GGA-PBEsol run on ordered Ga₂Sb₁.₅As₃.₅ (space group R3, #146) finished: formation enthalpy = 0.00 eV per atom
MACE-MPA-0 (machine-learned potential) run on Al₆Ga₂Co (space group P-62m, #189) finished: elastic stiffness c44 = 25.07 GPa, Voigt-Reuss-Hill Poisson ratio ν_VRH = 0.378, longitudinal wave speed cL in a polycrystal = 5.079 km s⁻¹, S-wave velocity of the polycrystalline material = 2.253 km s⁻¹, ΘD (elastic) = 302.1 K
r²SCAN run on ordered Sn₂.₅Si₀.₅C₂ (space group R3m, #160), pressure: 8 GPa (remark: doubtful: the k-mesh, or the interpolation on it, may be too coarse) finished: density of states N(E) averaged over approximately EF ± 0.2 eV = 0.310 states/eV per atom
BLYP run on Sr3Mg2Ag2Sb4 (space group P-3m1) finished: reciprocal of the direction-averaged inverse hole effective mass = 0.099 m0
GGA-PBEsol run on W3Ru2Ni (space group P4/mmm) finished: elastic stiffness c33 = 448.3 GPa, elastic stiffness c44 = 169.1 GPa, Voigt-Reuss-Hill Poisson ratio ν_VRH = 0.304, longitudinal wave speed cL in a polycrystal = 5.561 km s⁻¹, S-wave velocity of the polycrystalline material = 2.950 km s⁻¹, ΘD (elastic) = 406.8 K
optB86b-vdW run on MnIrBi3 (space group Cmmm) finished: net magnetic moment μ = 0.75 μB/atom
PET-OMat-S (machine-learned potential) run on InCdPt (space group P4/nmm, #129) finished: frequency of the lowest Γ-point optical mode (negative values denote imaginary frequencies) = 60.39 cm-1
r2SCAN-L run on Zr₃HfSe₆Te₂ (space group P3m1, #156), pressure: 4.5 GPa finished: density of states N(E) averaged over approximately EF ± 0.4 eV = 0.214 states/eV per atom
r²SCAN run on Cs2BaCd2Te4 (space group C2/m) finished: volume = 42.6 Å³/atom
DFT-LDA run on Al₂In₆Ba (space group P4/mmm, #123) (remark: doubtful) finished: density of states N(E) averaged over approximately EF ± 0.2 eV = 0.556 states/eV per atom
rev-vdW-DF2 run on HfSn2PtS8 (space group P2/m) finished: reciprocal of the direction-averaged inverse hole effective mass = 0.921 m0
r2SCAN+rVV10 run on Zn₄Co₂Y₃ (space group P-6, #174) finished: volume = 17.9 Å³/atom